Calculated properties

[scalar-relativistic LDA] aluminum–scandium neutral-atom pair in isolation, lowest-energy electronic solution found, vs. two non-interacting atoms (remark: not checked against measurements): interaction energy (0.15 Å apart) = 9661.6 eV, interaction energy (0.2 Å apart) = 5532.8 eV, interaction energy (0.25 Å apart) = 3479.0 eV, interaction energy (0.3 Å apart) = 2369.4 eV, interaction energy (0.35 Å apart) = 1687.2 eV, interaction energy (0.4 Å apart) = 1186.6 eV
[transition-state theory on optB88-vdW//r2SCAN+rVV10] clean (110) surface of tungsten, reaction Hf(NMe2)4 → C8H23HfN4* + H* (by C-H scission; Hf(NMe2)4 = tetrakis(dimethylamido)hafnium) at a full inhibitor layer of (dimethylamino)trimethylsilane (bound by SiMe3(NMe2) → SiC5H14N* + ½ H2; 2.0 per nm²), supercell area 1.48 nm², p_gas = 10 Pa (remark: not checked against measurements; an unconfirmed saddle; assumes that the H is carried off; the inhibitors move aside, over an unknown barrier; with estimated vibrations): log10 of the net rate per site in s⁻¹, ignoring competing reactions (150 °C) = -6.9, log10 of the net rate per site in s⁻¹, ignoring competing reactions (250 °C) = -6.9, log10 of the net rate per site in s⁻¹, ignoring competing reactions (350 °C) = -6.8
[GGA-PBEsol] isolated Mo atom adsorbed at the B-type ledge of Al(111) (triangular microfacet geometry) (remark: the same calculation in r2SCAN+rVV10 missed its lab check on metal adatoms; the adatom is metastable, as it's lower once it enters or rearranges the surface; functionals disagree on its spin): adsorption energy at the step's foot, from the free atom (negative if bound) = -5.246 eV
[r2SCAN+rVV10] monoclinic ZrO₂ (P21/c) alloyed with Ce at 9.38% of the metal sites, zero stress, one Zr₂₉Ce₃O₆₄ special quasirandom structure (SQS) (remark: not checked against measurements): energy relative to the polar Pca21 phase = -13.4 meV per formula unit